Compound; Symmetry; Functional; First-stage gravimetric magnesium release capacity [%]
cubic Mg3HgTe4; P-43m; DFT (r2SCAN); 4.7
cubic MgRhSb; F-43m; DFT (r2SCAN); 4.9